| compound | system | functional | remark | common logarithm of the high-pressure limiting rate coefficient in cm³ molecule⁻¹ s⁻¹ at 100 °C | common logarithm of the high-pressure limiting rate coefficient in cm³ molecule⁻¹ s⁻¹ at 200 °C | common logarithm of the high-pressure limiting rate coefficient in cm³ molecule⁻¹ s⁻¹ at 300 °C | common logarithm of the high-pressure limiting rate coefficient in cm³ molecule⁻¹ s⁻¹ at 400 °C |
|---|---|---|---|---|---|---|---|
| abstraction reaction Ni(dmap)2 + CH<sub>3</sub> -> Ni(CH<sub>3</sub>N(CH<sub>3</sub>)CH<sub>2</sub>C(CH<sub>3</sub>)O)(dmap) + CH<sub>4</sub> (gas phase) | dmap: 1-dimethylamino-2-propoxide | transition-state theory with Eckart tunneling on PBE0-D3(BJ)//ωB97X-D3(BJ) | not checked against measurements | -13.6 | -13.4 | -13.2 | -13.1 |